Simulation summary

At the r2SCAN+rVV10 level, a full inhibitor layer of 1-hexyne (bound by BuCCH → C6H9* + ½ H2) on clean (110) facet of W (grafting density 5.4 molecules/nm², 1.48 nm² simulation cell) (remark: the full layer's count is a toss-up) shows a mean C-W bond length to the surface of 2.20 Å, an average Bader charge on each molecule's largest adsorbed fragment of -1.44 e and a Δμz of the cell relative to the uninhibited surface, with z along the outward normal and positive meaning positive end outward of 1.16 e Å.